At the r2SCAN+rVV10 level, an adsorbed Mo monomer on a pseudomorphic Rh double layer on Cu(111) (remark: probably depends on the cell's size; the slab's magnetism may be an artefact; the added element's arrangement is assumed) shows a nearest Rh neighbor distance in the transition-state geometry of the most favorable hop of 2.36 Å, a perpendicular height at the transition state for the most favourable hop, referenced to the clean surface's highest atom of 1.47 Å, an atoms-in-molecules (AIM) charge at the saddle point of the minimum-barrier hop of 0.80 e and an unsigned Hirshfeld spin moment of the adatom in the transition state for the easiest hop of 0.34 μ_B.
According to binary-encounter-Bethe (BEB) theory on G0W0 levels//ωB97X-D3(BJ), gaseous Mg(SMe)2 (name: bis(methanethiolato)magnesium) (remark: not checked against measurements) has a total electron-impact ionization cross section Q_ion(10 eV) of 0.594 Å², a total electron-impact ionization cross section Q_ion(12 eV) of 2.21 Å², a total electron-impact ionization cross section Q_ion(15 eV) of 4.81 Å², a total electron-impact ionization cross section Q_ion(20 eV) of 9.11 Å², a total electron-impact ionization cross section Q_ion(30 eV) of 14.5 Å² and a total electron-impact ionization cross section Q_ion(50 eV) of 17.8 Å².
At the r2SCAN level, vacancy-mediated Cd diffusion in ZrB2 (space group No. 191) (on Zr's site, paired with a vacancy of Zr, rich limits set by the pure elements or spontaneous vacancies, ignoring other compounds) (remark: this method missed its lab check; may not be converged with the cell's size; diffusion in real samples may be far faster) shows a Q with thermal equilibrium vacancies (Zr-rich limit) of 10.30 eV and a Q with thermal equilibrium vacancies (B-rich limit) of 7.10 eV.
At the rev-vdW-DF2 level, the reaction PtO(Cp)* → PtO* + (Cp)* on Pt(111) shows a d(Pt–C) at the transition state for the bond being cleaved of 2.61 Å, a magnitude of the imaginary vibrational wavenumber at the saddle point, slab kept rigid of 123 cm^-1, a net Bader charge of the adsorbate at the transition state of -0.21 e and a ZPE correction to the forward barrier of -0.03 eV.
At the r2SCAN level, InP (F-43m) with Ca on 3.12% of the In sites (6.1×10²⁰ cm⁻³) (periodic array of neutral dopants, at the undoped r2SCAN+rVV10 lattice) (remark: not checked against measurements) shows a mean Δa/a0 (free cell) of 0.255 %, a relative change in lattice parameter per unit dopant concentration of 4.16 Å3 and a calculated strain-induced band-gap shift (dopant lattice strain only) of -0.045 eV.
According to r2SCAN, an O atom (of a hydroxyl; neighbours Ga at 1.92 Å (which has 5 O), Zn at 2.17 Å (5 O), Zn at 2.31 Å (5 O); H at 0.984 Å; 0.98 Å from the defect) at interstitial H (charge -1; as a hydroxyl; nearest metals Ga at 2.5 Å, Zn at 2.5 Å, Ga at 2.5 Å, Ga at 2.5 Å and Ga at 2.7 Å) in a-In–Ga–Zn–O with cation ratio In:Ga:Zn = 1:4:1 (remark: not checked against measurements; a learned potential made the glass; metals trap two of the electrons, and in HSE06 such forms are almost never as stable as charge +1; includes a lasting rearrangement of the glass; without the cell's charged background, about 0.2 eV higher per unit of positive charge; with the core hole its sign may differ) has an initial-state oxygen 1s core-electron binding energy minus its mean value in the film without defects of -0.09 eV and an O 1s binding energy shift in the initial-state approximation, relative to the same atom without the defect of 0.56 eV.
At the HSEsol level, a H–Al defect pair (H_i–Al_Si) in low quartz (SiO2) (in its lowest form at each charge) (remark: not checked against measurements) shows a (+1/0) level relative to the valence band maximum of 0.18 eV, a pressure coefficient of ε(+1/0) − EV of -4 meV/GPa and a d[EC − ε(+1/0)]/dP of 108 meV/GPa.
At the TASK on r2SCAN+rVV10 geometries level, the CoSi2(001)/Pca2_1-Hf0.5Zr0.5O2(001)/CoSi2(001) junction in short circuit with Si termination of both electrodes (8 cation planes thick, ordered alloy, fluorite-type CoSi2 strained to fit the film, abrupt single-domain model, polarization counted from cubic fluorite, with 1 O removed for each outermost cation at its top interface, polarized away from the top interface) (remark: not checked against measurements; the electrode is strained by up to 5.1%) shows an E⊥ in the film (normal to the film plane, negative if opposing P) of 0.7 MV/cm.